First-principles data

Task: estimate the r²SCAN ΔSCF on r²SCAN+rVV10 geometries result for a surface Pt atom (bonded to 9 Pt, and to C of the adsorbate; 0.2 Å above the adsorbate-free surface's top heavy atom) beside intact adsorbed pyridine on bare Pt(111) (coverage 0.94 per nm²) (remark: its lab check passed, but had no case like this).
Answer: Pt 4f7/2 core-level binding energy relative to E_F (calibrated against one experimental peak) 71.31 eV, Pt 4f7/2 core-level shift with respect to the substrate line 0.24 eV, initial-state contribution to the Pt 4f7/2 core-level shift relative to the substrate peak -0.12 eV and final-state term of ΔE_B(Pt 4f7/2) relative to the substrate peak 0.36 eV